First-principles data

| crystal | space group | case | functional | remark | result |
|---|---|---|---|---|---|
| Sr2Pd4P3 | I-4m2 | (100) face, t_film = 6.3 Å | r2SCAN meta-GGA | - | surface energy σ 1.18 J m-2 |
| RhNiCuGa | - | thin (110)-oriented layer, with a thickness of about 8 Å | DFT (PBEsol) | doubtful | N(E) within ~0.2 eV of EF 0.774 states/eV per atom |
| dihafnium nitride | P-3m1 | (11-20) face, t_film = 14.4 Å | DFT (PBEsol) | - | N(E) within ~0.2 eV of EF 0.723 states/eV per atom |
| Ir2NiO6 | P4_2/mnm | (101) face, t_film = 8.0 Å | PET-OMat-S (machine-learned potential) | - | surface energy σ 1.78 J m-2 |
| Ti2In | P6_3/mmc | - | r2SCAN meta-GGA | - | a-axis lattice constant 4.732 Å; c lattice constant 5.690 Å; D_calc 6.338 g/cc; mean distance to the closest neighbouring atom 2.770 Å; minimum distance between any two atoms 2.732 Å |
| Ti2V8GeSi5 | P1 | neutral interstitial H, 32-atom supercell, referenced to the pure elements | HSE06 hybrid DFT | doubtful: it includes the strain energy of another functional's geometry | E_form -0.37 eV |
| scandium(III) telluride | Fddd | (001) face, t_film = 12.2 Å | HSE06 hybrid DFT | - | ionization potential 5.37 eV |
| CaCoNiGe2 | I-4m2 | substitutional Fe on the Co site, 1 of 5 replaced | DFT (PBEsol) | - | N(E) within ~0.4 eV of EF 0.663 states/eV per atom; spin polarisation near the Fermi level 3.28 %; net spin magnetic moment per cell 2.941 Bohr magnetons; maximum atom-resolved spin moment 0.754 Bohr magnetons |
| Fe5Al6 | Immm | - | PET-OMat-S (machine-learned potential) | - | Hill shear modulus 69.20 GPa; Hill-averaged Young's modulus 177.9 GPa; polycrystalline Poisson's ratio ν (Hill average) 0.285; polycrystalline longitudinal sound velocity 6.688 km/s; polycrystalline transverse sound velocity 3.665 km/s; Debye temperature (elastic) 518.4 K |
| ScAg2Zn | P4mm | - | DFT (PBEsol) | - | ΔHf -0.20 eV per atom |
| HfTiSe2Te2 | P3m1 | - | optB88-vdW | - | N(E) within ~0.4 eV of EF 0.426 states/eV per atom |
| Hf12ZrAl3 | P4/mmm | neutral Hf vacancy (site 1 of 5), 32 atoms per supercell | r2SCAN meta-GGA | - | average outward displacement of the defect's nearest neighbors -0.006 Å; largest displacement of a host atom 0.046 Å |
| LaRuIrGa2 | I-4m2 | (100) face, t_film = 6.5 Å | DFT (PBEsol) | - | mean distance to the closest neighbouring atom 2.541 Å; extent of the slab's atomic coordinates along the surface normal 4.622 Å; minimum distance between any two atoms 2.360 Å |
| AgHgF6 | P-1 | neutral F vacancy (site 2 of 3), 32 atoms per supercell | SOGGA11 | doubtful: the average over energy may be far from the value at the Fermi level itself, and can even change the other way | N(E) within ~0.4 eV of EF 0.254 states/eV per atom |
| Y2AlGaO6 | P2_1/c | - | r2SCAN meta-GGA | - | volume 10.6 Å³/atom |
| WMoSTe3 | P2_1/m | - | rev-vdW-DF2 | - | volume 23.8 Å³/atom |